First-principles data

Task: estimate the r2SCAN + T-matrix result for Oᵢ in 4H-carborundum (4H crystal, uncharged defect) (remark: not checked against measurements; rough, as an atom is too loosely held to be harmonic; its structure depends on the supercell's size).
Answer: ν_res, lowest resonant scattering frequency of phonons, sharp or broad, from phase shifts 2.6 THz